1. Na + Zn system (two neutral atoms in free space), lowest electronic state found: scalar-relativistic r2SCAN E(HOMO) at a distance of 0.45 Å -3.57 eV, E(HOMO) at a distance of 0.5 Å -4.19 eV, E(HOMO) at a distance of 0.6 Å -4.57 eV, E(HOMO) at a distance of 0.7 Å -4.21 eV, E(HOMO) at a distance of 0.8 Å -4.11 eV, E(HOMO) at a distance of 0.9 Å -3.64 eV
2. an isolated pair of neutral C and Ni atoms, lowest electronic state found: scalar-relativistic r2SCAN E(HOMO) at a distance of 0.1 Å -6.37 eV, E(HOMO) at a distance of 0.125 Å -6.34 eV, E(HOMO) at a distance of 0.15 Å -6.42 eV, E(HOMO) at a distance of 0.2 Å -6.12 eV, E(HOMO) at a distance of 0.25 Å -6.01 eV, E(HOMO) at a distance of 0.3 Å -6.08 eV